Calculations on F at an interstitial site in Ti₂AlC [P6₃/mmc] (under 1 bar of F2, if no compound forms) with r²SCAN (remark: not checked against measurements; beyond the dilute limit, so only a formal value) yield a base-10 logarithm of the solid solubility of fluorine at 100 °C in atoms per matrix atom of 38.8, a base-10 logarithm of the solid solubility of fluorine at 400 °C in atoms per matrix atom of 19.6 and a base-10 logarithm of the solid solubility of fluorine at 800 °C in atoms per matrix atom of 10.8.
With r²SCAN+rVV10 on rescaled r²SCAN geometries, we obtain for F at an interstitial site in WC [P6̄m2] (under 1 bar of F2, if no compound forms) (remark: not checked against measurements) a base-10 logarithm of the solid solubility of fluorine at 100 °C in atoms per matrix atom of -35.9, a base-10 logarithm of the solid solubility of fluorine at 400 °C in atoms per matrix atom of -22.2 and a base-10 logarithm of the solid solubility of fluorine at 800 °C in atoms per matrix atom of -15.9.